Formula  Space group  Case  Functional  Remark  Result
β-Si3N4  P63/m  Cd on Si's site, in its lowest form at each charge  DFT-HSE06  the spin is unsure; the supercell may bias an open shell's anisotropy; not checked against measurements  hydrostatic strain-induced shift in formation energy for charge state q = 0 at ΔV/V = -1.5% 377 meV; hydrostatic strain-induced shift in formation energy for charge state q = 0 at ΔV/V = +1.5% -375 meV; change in defect formation energy at -2% biaxial strain in the (001) plane for charge state 0 725 meV; change in defect formation energy at +2% biaxial strain in the (001) plane for charge state 0 -803 meV; formation energy at -1% strain under [100] uniaxial stress relative to the unstrained crystal, charge state 0, energetically most favourable orientation 20 meV; formation energy at +1% strain under [100] uniaxial stress relative to the unstrained crystal, charge state 0, energetically most favourable orientation -203 meV
porous carbon-doped oxide (SiCOH) with a methyl-to-silicon ratio of 2:3 (Si27C18O45H54 supercell)  -  one CO molecule, at the bottleneck in one periodic cell, closest contact 2.95 Å between C of the gas and H of the glass, opening centred 3.24 Å from the nearest atom of the undisturbed structure  rev-vdW-DF2 on r2SCAN+rVV10 geometries  not checked against measurements; the glass is a bond-switching model; what the saddle joins is unconfirmed; a lower path may be missing; the top is approximate, as no saddle converged  bottleneck energy of the easiest permeation path through the glass, relative to the permeant in vacuum -0.18 eV; overall diffusion barrier along the optimal minimum-energy path (MEP) through the glass, referenced to the lowest-energy site 0.05 eV